Calculated properties

gas-phase dissociative electron attachment e⁻ + SiCl3(OiPr) → SiCl3 + OiPr⁻ by ωB97M-V//ωB97X-D3(BJ) (remark: not checked against measurements) => thermodynamic threshold (T = 0 K) 3.42 eV
clean RuAl(110), N atom (bonded to O and Co, and to 2 Ru and Al of the surface) of intact adsorbed Co(CO)3(NO), at a coverage of 1.00/nm² by r2SCAN+rVV10 (remark: at best metastable, as a reacted form is lower) => d(N–O) 1.29 Å, d(N–Co) 1.92 Å, shortest N–Ru bond length to the surface 1.98 Å, d_max(N–Ru_surf) 2.21 Å, adsorbate–surface N–Al bond length 2.12 Å, z coordinate relative to the highest non-hydrogen atom of the slab without adsorbate 1.4 Å
gaseous Ta(SH)4⁻, singlet, anion of: tetrakis(sulfanyl)tantalum by ωB97X-D3(BJ) (remark: a ground state's spin is unsure) => Hirshfeld charge on Ta 0.20 e, least positive Hirshfeld charge on one sulfanyl ligand -0.32 e, most positive Hirshfeld charge on one sulfanyl ligand -0.29 e
bixbyite In2O3 [Ia-3], interstitial F, charge -1, atom: F with 4 In at 2.23 to 2.44 Å and 6 O at 2.45 to 2.55 Å, part of the defect by HSE06 ΔSCF on r2SCAN geometries (remark: such values missed their lab check, which had only other elements) => ΔEB(F 1s) relative to F_O (q = +1) -2.19 eV
O-transfer step from adsorbed WOF to the W(110) surface, WOF* → WF* + O* by r2SCAN+rVV10//rev-vdW-DF2 (remark: this method puts whole depositions too far uphill) => reaction energy with each species adsorbed separately -0.24 eV
SiH3(NMe2) adsorbed on Si(110), with one H on each top Si atom, molecularly adsorbed at 0.80 per nm² by ωB97M-V//r2SCAN+rVV10 (remark: not checked against measurements) => ΔE_ads (negative means binding) -0.44 eV
initially bare Ru(0001), after adsorbing 5.3 Br per nm², reaction 1/2 Br2(g) → Br(surface), 0.76 nm² cell by RPBE//r2SCAN+rVV10 (remark: r2SCAN+rVV10 missed its lab check) => ΔEr averaged over coverage from 0 to this value -1.94 eV, interval-averaged reaction energy (coverage from 4.0/nm² to the current coverage) -2.01 eV
single N atom on a pristine freestanding 1H-MoS₂ monolayer, at the saddle point for passage through the sheet by r2SCAN+rVV10 (remark: bonds of the sheet break open) => ΔE_def of the membrane 2.24 eV, net spin moment 1 μ_B
amorphous InGaZnO₄ (a-InGaZnO₄), O atom (bonded to 1 In, 1 Ga and 2 Zn; 3.47 Å from the defect) at interstitial H (charge +1; as a hydroxyl; nearest metals Zn at 2.3 Å, In at 2.5 Å, Zn at 2.6 Å, Ga at 2.6 Å and Zn at 2.8 Å) by HSE06 on r2SCAN geometries (remark: such values missed their lab check; a learned potential made the glass) => ¹⁷O quadrupolar coupling constant C_Q 3.87 MHz
amorphous Ga₂O₃ (a-Ga₂O₃), Ga atom (neighbours O at 1.82, 1.89, 1.95, 2.04 and 2.04 Å; nearest metal Ga at 3.11 Å; 2.0 Å from the defect) at an O vacancy (charge +2; the missing O was bonded to 3 Ga; nearest metals Ga at 1.7 Å, Ga at 2.0 Å, Ga at 2.0 Å, Ga at 3.0 Å and Ga at 3.5 Å) by LAK ΔSCF on r2SCAN geometries (remark: not checked against measurements; a learned potential made the glass; includes a lasting rearrangement of the glass; without the cell's charged background, about 0.2 eV higher per unit of positive charge) => Ga 2p core-level shift (CLS) from the mean Ga binding energy in the pristine film 0.22 eV
amorphous SiO₂ film surface with an areal OH density of 4.1/nm², bis(ethylcyclopentadienyl)ruthenium adsorbed on a full inhibitor layer of CF3COOH (bound by CF3COOH + OH* → C2O2F3* + H2O; 3.4 per nm²), less one molecule per cell,, supercell area of 1.45 nm² by optB88-vdW//r2SCAN+rVV10 (remark: not checked against measurements; one patch of a glass that a learned potential made; the slab has a lower form) => molecular adsorption energy, E(surface + molecule) − E(surface) − E(molecule) -1.14 eV
gaseous C3F8, name: octafluoropropane by PBE0-D3(BJ)//ωB97X-D3(BJ) (remark: not checked against measurements; the ion is at best metastable) => adiabatic EA with a considerably stretched optimized anion -0.08 eV, vertical electron detachment energy of the strongly stretched anion 3.13 eV
the gas-phase dissociative ionization e⁻ + Rh(allyl) → Rh + allyl⁺ + 2 e⁻ by CCSD(T)//ωB97X-D3(BJ) (remark: not checked against measurements; some of this molecule's thresholds have a large triples correction; a ground state's spin is unsure; an atom's spin-orbit lowering may be too small) => thermodynamic threshold (T = 0 K) 11.36 eV
H-transfer step from adsorbed CHNH to the Ni(111) surface, CHNH* → HCN* + H* by RPBE//rev-vdW-DF2 (remark: not checked against measurements) => reaction energy with each species adsorbed separately -0.14 eV
O at the coincidence interface of Ru(0001) with bcc Ta(110), one solute atom per 0.76 nm², matched at 6:5 surface cells, rotated by 19.5°, Ta strained by 0.2% and -1.8% by RPBE (remark: the same calculation in r2SCAN missed its lab check; an idealized interface, with no sites tried inside the Ta; the conductor would break within itself first) => solute-induced change in the work of separation per solute atom in the Rice-Wang model, solute on the Ru side after fracture (negative = embrittling) 0.24 eV
wurtzite GaN, P–N defect pair (P_N–Nᵢ), ground-state configuration in each charge state by DD-r2SCAN (remark: not checked against measurements) => lowest principal elastic dipole moment at charge +1 and EF = Ev (positive sign: defect expands the lattice) 11.2 eV, middle principal elastic dipole moment at charge +1, Fermi level at VBM (sign convention: positive expands the crystal) 21.6 eV, largest elastic dipole eigenvalue at charge +1, Fermi energy at the valence-band maximum (positive if the lattice expands) 37.6 eV
180° ferroelectric domain wall lying in the (101̄0) plane of wurtzite MgTe, IDB* wall with zigzag geometry by LDA on r2SCAN+rVV10 geometries (remark: not checked against measurements) => σDW 71.1 mJ/m², activation energy per unit area for moving the entire domain wall one step 158.4 mJ/m²
the gas-phase reaction SiCl(CH3)3 + Si(NH2)(OSiH3)3 → Si(CH3)3(NHSi(OSiH3)3) + HCl, second reactant: a molecular model of an amino group on oxide; surface modeled: silicon oxynitride by transition-state theory with Eckart tunneling on PBE0-D3(BJ)//ωB97X-D3(BJ) (remark: not checked against measurements) => log10 k at 100 °C (high-pressure limit, k in cm³ molecule⁻¹ s⁻¹) -28.8, log10 k at 200 °C (high-pressure limit, k in cm³ molecule⁻¹ s⁻¹) -26.5, log10 k at 300 °C (high-pressure limit, k in cm³ molecule⁻¹ s⁻¹) -24.9, log10 k at 400 °C (high-pressure limit, k in cm³ molecule⁻¹ s⁻¹) -23.8
single copper adatom on Mo(110) whose surface layer is a quarter Ni by PBEsol (remark: the same calculation in r2SCAN+rVV10 missed its lab check on metal adatoms; the added element's arrangement is assumed) => energy of adsorption from the free atom (negative for stable adsorption) -3.895 eV
the first transition state in the aqueous cleavage of the Ge-Ge bond of Ge(GeH3)(OH)2-GeH3 (a cluster model of germanium) by water (helped by ethylenediamine), 3 further explicit waters, etchant at 1 mol/L, associative path; at this point: Ge-O forms and H transfer by B3LYP-D4/C-PCM => distance between the central Ge and the leaving Ge 2.444 Å, magnitude of the imaginary frequency ν‡ 869 cm^-1, d(Ge–O) of the forming bond 2.203 Å, attack angle relative to the bond to the leaving group 87 °
gas-phase reaction GeCl4 + H2S → GeCl3(SH) + HCl by ωB97M(2)//PBE0-D3(BJ) (remark: not checked against measurements; the barrier from the reactants' complex may be much higher) => one-step barrier height in enthalpy at 298 K with respect to the free reactants 137.8 kJ mol⁻¹
beta-BiPd, crystal structure from r2SCAN, cell edges b, a, c in order of increasing length by PBEsol => Sharvin conductance per unit area through the (111) plane 0.517 ×10¹⁵ S/m²
m-HfO₂, C–H defect pair (C_O–Hᵢ), O site, CN = 3 (Hf), d_avg = 2.08 Å, M = 1 μB (q = +2), 0 μB (q = +1) by r2SCAN (remark: it has rearranged away from the named sites; one charge is never the lowest (negative U); such values missed their lab check) => spectral width of the emission at T = 0 K (e⁻ capture, initial q = +2) 0.52 eV
amorphous In-Zn oxide (In:Zn = 1:1), In atom (bonded to 6 O; to 5 O without the defect; 3.53 Å from the defect) at an O vacancy holding two H (charge 0; as two H on metals; the missing O was bonded to 4 In; nearest metals In at 2.1 Å, In at 2.1 Å, In at 2.3 Å, In at 2.5 Å and In at 3.5 Å) by r2SCAN (remark: such values missed their lab check, which had only other elements; a learned potential made the glass; includes a lasting rearrangement of the glass; the sign means little, as η is near 1) => ¹¹⁵In NMR quadrupolar coupling parameter C_Q -183 MHz, EFG asymmetry parameter η 0.95
4H-SiC [P63mc], P on Si's site next to a vacancy of C, 4H polytype, charge 0, spin 1/2, on the quasi-cubic site of C and the quasi-cubic site of Si, about Cs symmetry, nucleus: C with 4 Si at 1.87 to 1.89 Å, 1.89 Å from the atom with the most spin by HSE06 => A(¹³C) principal value (smallest in magnitude) 16.2 MHz, principal ¹³C hyperfine coupling constant of intermediate magnitude 17.1 MHz, largest-magnitude principal component of the carbon-13 HFC tensor 28.1 MHz, core contribution to A_iso(¹³C) -3.20 MHz
CoSi [P213], Co on Si's site by PBEsol + dilute-defect thermodynamics (remark: not checked against measurements) => effective defect formation energy in the stoichiometric compound at low temperature 1.36 eV
reaction 3/2 [RhCl3]2(g) + 17/2 SiH3N(CH3)2(g) → Rh3Si4(s) + 17/2 HN(CH3)2(g) + 9/2 SiCl2(g) + 17/2 H2(g) by CCSD(T) with measured sublimation enthalpies and rev-vdW-DF2's formation energy of the solid => ΔrH(298 K) -10.63 eV
multilayer WS₂ (layers: 5, stacking: AbA CaC AcA CbC BcB), bottom-up stacking notation, uppercase anions by r2SCAN+rVV10 => in-plane lattice constant held at the single-layer value 3.173 Å
hydroxylated monoclinic ZrO₂(1̄11) facet bearing 4.5 bridging OH groups per square nanometer, reaction O-[C3H9Si]* + Hf(NMe2)4 → O-Hf(NMe2)3* + [C3H9Si]NMe2 (Hf(NMe2)4 = tetrakis(dimethylamido)hafnium) at a full inhibitor layer of (dimethylamino)trimethylsilane (bound by SiMe3(NMe2) + H* → SiC3H9* + C2H7N; 3.0 per nm²), supercell area of 1.33 nm² by optB88-vdW//r2SCAN+rVV10 (remark: not checked against measurements; from a constrained structure, not a true saddle) => transition-state energy relative to the separated reactants 3.43 eV, activation barrier relative to the adsorbed state 4.35 eV
CH₃Cl/t-WSi₂(112) (Si-terminated) by optB88-vdW//rev-vdW-DF2 (remark: the same calculation in rev-vdW-DF2 missed its lab check on binding energies) => ΔG of adsorption at 200 °C and a pressure of 10 Pa, harmonic adsorbate model 0.62 eV, ΔG of adsorption at 300 °C and a pressure of 10 Pa, harmonic adsorbate model 0.82 eV, ΔG of adsorption at 400 °C and a pressure of 10 Pa, harmonic adsorbate model 1.02 eV
reaction Ir(CH2CHCHCH2)(Cp)* → Ir(Cp)* + CH2CHCHCH2* on Ir(211) by optB88-vdW//rev-vdW-DF2 (remark: the same calculation in rev-vdW-DF2 missed its lab check) => activation barrier relative to the adsorbed reactant 0.17 eV, apparent activation energy relative to the gas-phase reactant -4.12 eV
the gas-phase oxygen transfer MoOCl3 + CO → MoCl3 + CO2 by transition-state theory with Eckart tunneling on PW6B95-D3(BJ)//ωB97X-D3(BJ) (remark: the same calculation in ωB97M-V missed its lab check on rates; needs a change of spin, so may be far slower) => log_10(k∞/cm³ molecule⁻¹ s⁻¹) at 100 °C on the doublet surface -32.2, log_10(k∞/cm³ molecule⁻¹ s⁻¹) at 200 °C on the doublet surface -28.4, log_10(k∞/cm³ molecule⁻¹ s⁻¹) at 300 °C on the doublet surface -25.9, log_10(k∞/cm³ molecule⁻¹ s⁻¹) at 400 °C on the doublet surface -24.2